1. Zr<sub>2</sub>HfN<sub>3</sub> (space group P-3m1): WC (remark: doubtful: it includes the strain energy of another functional's geometry) energy relative to the P-6m2 order 0.854 meV/atom
2. Ni4Bi3Sb (space group P-3m1), P-3m1 order with 25% unlike pairs: r²SCAN (remark: doubtful: it includes the strain energy of another functional's geometry) energy relative to the P-6m2 order 0.312 meV/atom
3. 2H-WSSe: PBE+D3(BJ) energy relative to the P-6m2 order -6.392 meV/atom
4. MoSSe (space group P-3m1): PBE (remark: doubtful: it includes the strain energy of another functional's geometry) energy relative to the P-6m2 order -2.227 meV/atom
5. GeHfO<sub>4</sub> (space group P-3m1), 25% unlike-species pairs, P3m1 ordering: PBE (remark: doubtful: it includes the strain energy of another functional's geometry) energy relative to the P-6m2 order 92.43 meV/atom
6. Ga<sub>2</sub>SeS (space group P3m1): rev-vdW-DF2 (remark: doubtful: it includes the strain energy of another functional's geometry) energy relative to the P-6m2 order 0.042 meV/atom
7. NbHfN<sub>2</sub> (space group Pmma): PW91 (remark: doubtful: it includes the strain energy of another functional's geometry) energy relative to the P-6m2 order -10.32 meV/atom
8. GeTiO<sub>4</sub> (space group P-3m1), 25% unlike-species pairs, P-3m1 ordering: LDA+U (remark: doubtful: it includes the strain energy of another functional's geometry) energy relative to the P-6m2 order 36.82 meV/atom
9. AlWZrC (space group P-3m1), 0% unlike-species pairs, P3m1 ordering: rSCAN (remark: doubtful: it includes the strain energy of another functional's geometry) energy relative to the P-6m2 order 33.00 meV/atom